Computed values

compound  symmetry  functional  density of states within about 0.4 eV of the Fermi level [states/eV per atom]
ordered Zr₀.₂₅Hf₀.₇₅Si₂  C222  PBE  0.314